Crystal  Case  Method  Remark  Result
(100) surface of HfF₄  ligand transfer F* + TiCl4 → Cl* + TiFCl3, which hands Cl to a top Hf atom (originally bonded to 6 F), cell area 1.52 nm²  RPBE//r2SCAN+rVV10  r2SCAN+rVV10 missed its lab check on barriers; a higher saddle may lie on the way; a lower path may exist; the saddle may be that of another motion  E(TS) − E(adsorbed state) 0.26 eV; transition state energy with respect to the separated reactants 0.96 eV; backward barrier from the adsorbed product state 0.03 eV; effective activation energy E_a,eff (largest uphill climb from any state to a later one, desorption included) 0.96 eV
amorphous InGaZnO₄ with a surface OH density of 6.9 nm⁻²  surface Ga atom (bonded to 3 O, and to C of the adsorbate; 1.1 Å below the adsorbate-free surface's top heavy atom) beside intact adsorbed CF2, at a coverage of 0.86/nm²  HSE06 ΔSCF on r2SCAN+rVV10 geometries  its lab check passed, but had no case like this; one small patch, and a learned potential made the glass; the surface is metastable, as it has a lower form; its calibration, in a metal, may not carry over; a bond of the surface opens  Ga 2p3/2 core-level binding energy (CLBE, from the surface's pre-adsorption vacuum level, aligned to one measured peak) 1122.25 eV